Computed values

Compound  Space group  Functional  Mean atomic volume [Å^3/atom]
Si11As4  F-43m  r2SCANh  20.9